DFT results

Calculations on the recoil ejection of GaCl from the surface of pristine GaAs(110) after an uptake of 5.9 Cl atoms nm⁻² (kick along the outward surface normal applied to GaCl as a unit, 2 Ga-As and 1 Ga-Cl surface bonds, Ga 1.95 Å beneath the topmost atom, 1.35 nm² supercell, T = 0 K) with r2SCAN meta-GGA yield an average QTAIM charge of the Cl atoms directly bonded to it before the impulse of -0.58 e.